DFT results

When Cu₄Zn₂Si₂Se₇S in Pm, #6 is calculated with PBEsol, the electron effective mass m* is 0.10 m_0.